KSr2PCl2 (P63/mmc) was studied in DFT-r2SCAN, where its formation energy equals -2.03 eV/atom. Within DFT-HSE06, MgAl2SiN4 (Pc) is found to have a calculated least direct gap of 5.50 eV. Within r2SCAN+rVV10, Zr3C2 (P-3m1) (no spin) is found to have a formation energy of -0.86 eV/atom. Neutral V_Mg in MgSnBi2 (I-42d) was studied in r2SCAN+rVV10, where its change of the net moment by a vacancy equals 0.00 μB.